Compound; Symmetry; System; Theory; Remark; Result
aluminum nitride; -; C substituting for N, charge +1, spin 1, about C1 symmetry, nucleus: Al with 3 N at 1.84 to 1.87 Å and 1 C at 2.06 Å, 2.06 Å from the atom with the most spin; HSE06; -; "quadrupole coupling constant CQ(²⁷Al) 11.8 MHz; EFG asymmetry (Vxx − Vyy)/Vzz 0.34; integrated spin magnetization in the atom's Voronoi volume 0.061 electrons; s-projected spin magnetization within the atom's PAW sphere -0.001 electrons; p-orbital spin population in the atom's PAW sphere 0.025 electrons; Nd↑ − Nd↓ in the atom's PAW sphere 0.017 electrons"
alpha-Al2O3; R-3c; interstitial Al, charge 0, spin 1/2, about C3 symmetry, nucleus: Al with 3 O at 1.81 Å, part of the defect and with the most spin; DD-PBE0 on HSE06 geometries; the state is in doubt; "quadrupole coupling constant CQ(²⁷Al) 4.82 MHz; integrated spin magnetization in the atom's Voronoi volume 0.324 electrons"